We ran LDA on the (110) surface of Co3 Zn1 in P4/mmm (3.6 Å film) and found that its density of states within about 0.2 eV of the Fermi energy is 1.482 states/eV per atom and its largest atomic spin magnetic moment is 1.702 μ_B. When Ge2 N1 Y4 in I4/mmm is calculated with PBEsol, the density of states within about 0.2 eV of the Fermi energy is 0.712 states/eV per atom, the G_VRH is 49.66 GPa, the Young's modulus (Voigt–Reuss–Hill average) is 125.6 GPa, the elastic constant C11 is 190.8 GPa, the elastic constant C12 is 28.23 GPa and the elastic constant C13 is 50.17 GPa. When Ga2 Mg1 in P6_3/mmc is calculated with PBEsol, the density of states within about 0.2 eV of the Fermi energy is 0.273 states/eV per atom. When the (11-20) surface of Be6 Ni1 Zn1 in R-3m (9.2 Å film) is calculated with HSE12, the density of states within about 0.2 eV of the Fermi energy is 0.205 states/eV per atom.